DFT results

BaCu6As2 (P4/mmm); r²SCAN; computed VBM–CBM gap 0.00 eV